DFT results

TiMoB3 [Cmcm] by r²SCAN → bulk modulus 291 GPa
AlYLi2 [Cmcm] by PBE → density 2.62 g/cm³, energy above competing phases 92 meV/atom, cohesive energy 2.84 eV/atom, states at Fermi level 0.71 per eV per atom